PdAu₂Cu₃Sn₆ (space group R3) by WC (remark: doubtful: it includes the strain energy of another functional's geometry) => mixing energy relative to AuCuSn₂ and PdCuSn₂ in the R3 structure -14.24 meV per atom